DFT results

a-TiO2 with a surface OH coverage of 4.1 per nm², reaction O-[C4H12NSi]* + Hf(NMe2)4 → O-Hf(NMe2)3* + [C4H12NSi]NMe2* (Hf(NMe2)4 = tetrakis(dimethylamido)hafnium) at a full inhibitor layer of bis(dimethylamino)dimethylsilane (bound by SiMe2(NMe2)2 + H* → SiC4H12N* + C2H7N; 2.0 per nm²), surface cell area 1.46 nm² by optB88-vdW//r2SCAN+rVV10 (remark: not checked against measurements; from a constrained structure, not a true saddle; one patch of a glass that a learned potential made; the true top may be higher) → transition-state energy (relative to the separated reactants) -0.09 eV, activation barrier (from the adsorbed state) 1.08 eV
SH⁺ + Sb + 2e⁻ fragmentation channel of gas-phase Sb(SH) under electron ionization by ωB97M-V//ωB97X-D3(BJ) (remark: not checked against measurements) → thermochemical threshold energy at 0 K 12.78 eV
clean (111) surface of copper, reaction SiH3(NSi2H6) → SiH3* + NSi2H6*, surface cell area 0.88 nm² by r2SCAN+rVV10 → Bader charge of the reacting Si atom at the transition state 1.98 e, Bader charge of the reacting N atom at the transition state -2.17 e
amorphous In-Ga-Zn-O (In:Ga:Zn = 1:4:1), O atom (neighbours Ga at 1.81 Å (which has 4 O), Zn at 1.92 Å (4 O), Zn at 1.98 Å (5 O); 2.43 Å from the defect) at interstitial H (charge 0; as H on metal; nearest metals Zn at 1.7 Å, Zn at 1.8 Å, Ga at 2.9 Å, Ga at 3.0 Å and In at 3.1 Å) by r²SCAN (remark: a learned potential made the glass; the structure isn't a minimum in HSE06; this form is never the stable one in HSE06) → net s spin on the atom (in its PAW sphere) 0.005 electrons, net p spin on the atom (in its PAW sphere) 0.110 electrons
NiAl(110) (clean surface), F atom (bonded to 2 Al of the surface) of reacted SF6 (split into F3S (on Ni) and 3 × F (on Al)), at a coverage of 1.08/nm² by r2SCAN+rVV10 (remark: other products may be lower) → shortest bond length F-Al (to the surface) 1.87 Å, longest bond length F-Al (to the surface) 1.93 Å, height above the adsorbate-free surface's top heavy atom 1.4 Å
interstitial H near the interface of SiO2 on Si(001) (model 3), 8.3 Å into the Si from interface 1, bonded to 2 Si at charge +1, bonded to 1 Si at charge -1 by HISS (remark: one site in one model; shallow levels aren't counted) → stable charge with the Fermi level at the VBM of Si 1 e, stable charge with the Fermi level at the CBM of Si -1 e
one Au atom on free-standing monolayer 1H-MoTe2 with two Te vacancies, one in each face and as close as they can be by r2SCAN+rVV10 (remark: not checked against measurements; leaving the opening costs more) → barrier to pass through the sheet from where it lands 0.63 eV, barrier to pass through the sheet from its deepest site 0.68 eV
the gas-phase dissociative ionization e⁻ + SF4 → SF3⁺ + F + 2 e⁻ by PBE0-D3(BJ)//ωB97X-D3(BJ) (remark: not checked against measurements) → thermochemical threshold energy at 0 K 12.33 eV
anatase-phase TiO2 with 1 Y substituted for Ti and 1 H inserted interstitially in a cell of 16 formula units, lowest-energy config. found, stress = 0, SG Pm, ideal anatase axes a ≤ b by DFT-LDA (remark: not checked against measurements; the cell is polar, so this may be a frozen ferroelectric's response; its symmetry isn't settled; includes local shifts around the defects) → ionic polarization from formal charges 1.1 μC/cm²
the reaction AlH(CH3)F* → AlH(CH3)* + F* on Al-terminated γ-TiAl(110) by RPBE//rev-vdW-DF2 (remark: this method puts whole depositions too far uphill) → reaction energy (each species adsorbed separately) 0.30 eV
AlH(CH3)2(ads) → AlH(CH3)(ads) + CH3(ads) on mixed-terminated (Al/Sc) Al3Sc(111) by r2SCAN+rVV10//rev-vdW-DF2 (remark: this method puts whole depositions too far uphill) → reaction energy (each species adsorbed separately) -0.18 eV
magnesium–hafnium neutral-atom pair in isolation, lowest state found, referenced to the free atoms by scalar-relativistic PBE0 (remark: not checked against measurements) → interaction energy (0.6 Å apart) 681.4 eV, interaction energy (0.7 Å apart) 393.6 eV, interaction energy (0.8 Å apart) 243.5 eV
gaseous TiCl3(dmae), dmae: 2-dimethylaminoethoxo by PBE0-D3(BJ) → shortest Ti-Cl distance (centre to ligand) 2.214 Å, longest Ti-Cl distance (centre to ligand) 2.235 Å, Ti-O distance (centre to ligand) 1.784 Å, Ti-N distance (centre to ligand) 2.407 Å, intrinsic atomic orbital charge on the central Ti 1.29 e, Bader charge on the central Ti 2.16 e
CH2* dissociation to CH* + H* on C/Ir(111) with 3.9 C atoms/nm², supercell area of 1.03 nm² by harmonic transition-state theory on optB88-vdW//rev-vdW-DF2 (remark: the same calculation in rev-vdW-DF2 missed its lab check on clean surfaces' barriers; the layer rearranges into a lower form than its reference; the search may have missed a lower arrangement of the layer) → log10 of the backward rate constant in s⁻¹ (300 °C, per site at unit coverages) 8.4
gas-phase fragmentation of PtCl2⁺ to Cl⁺ and neutral PtCl by ωB97M-V//ωB97X-D3(BJ) (remark: not checked against measurements) → dissociation energy at 0 K 5.76 eV
gas-phase reaction [BH2(NH2)]2 → 2 BH2(NH2) by a collision-limit estimate on ωB97M-V//PBE0-D3(BJ) (remark: not checked against measurements) → log10 of an upper bound on the high-pressure rate constant in s⁻¹ (200 °C) 12.1
4H-SiC (space group P63mc), C on Si's site next to C on Si's site, 4H polytype, charge +2, C1 symmetry, local vibrational mode: the 3rd highest of 4 found about its light atoms by r²SCAN (remark: the structure may be metastable in r2SCAN; the structure changed as it relaxed; further local modes may be missing; may lie within the host's longitudinal optical band) → harmonic wavenumber 997 cm-1, harmonic wavenumber (¹³C in place of ¹²C at both of the defect's C) 977 cm-1
the reaction CH3CCHC* → CH2CCHC* + H* on Ni/Si-terminated NiSi(010) (axes b < a < c) by RPBE//rev-vdW-DF2 (remark: not checked against measurements) → reaction energy (each species adsorbed separately) 0.37 eV
an extra La atom in amorphous Si3N4, charge +1, Fermi level at mid-gap, mean over cells' lowest sites by HSE06 on r2SCAN geometries (remark: not checked against measurements; a learned potential made the glass; the guest binds to a flaw of the glass in some cells) → solution energy (against a free La atom) -6.12 eV
*CCHO + *O → *CCO + *OH on Mo(321) by rev-vdW-DF2 (remark: not checked against measurements) → reaction energy (each species adsorbed separately) 0.73 eV
single Ag atom adsorbed on W(110) by RPBE (remark: the same calculation in r2SCAN+rVV10 missed its lab check on metal adatoms) → adsorption energy from the free atom (negative if bound) -2.321 eV
amorphous Al2O3, reaction Al-O + H2 → Al-H + H-O of one molecule with one Al-O bond, at one 1.83 Å bond picked for a low transition state and for a low product, with the attacked Al bonded to 5 O, and the leaving O to 3 Al at angles of 118° and 148° to the bond by transition-state theory on r2SCAN+rVV10 (remark: not checked against measurements; a learned potential made the glass; other bonds change too; the search is unsure in glasses with a metal; no tunnelling or back reaction) → log10 of the rate constant in s⁻¹ (once the molecule is beside the bond, 400 °C) 10.4, log10 of the rate constant in s⁻¹ (once the molecule is beside the bond, 900 °C) 11.1
cobalt at the coincidence-lattice interface between the (0001) face of Ru and the (001) face of TiN, solute on an Ru site, 1.1 Å from the interface, 1.01 nm²/solute, 16:11 matched surface cells, rotated 4.3°, TiN strained by 3.1%/-0.2% by r²SCAN (remark: not checked against measurements; an idealized interface, with no sites tried inside the TiN) → segregation energy from a substitutional site in bulk Ru (negative if bound) -0.55 eV
gaseous BCl3(SMe2)⁺, doublet, in loosely held pieces, cation of: trichloro(dimethyl sulfide)boron by ωB97X-D3(BJ) → Hirshfeld charge on the B atom 0.17 e, least positive Hirshfeld charge on one Cl atom -0.01 e, most positive Hirshfeld charge on one Cl atom 0.03 e, Hirshfeld spin population on the B atom 0.00, lowest Hirshfeld spin population on one Cl atom 0.00, highest Hirshfeld spin population on one Cl atom 0.10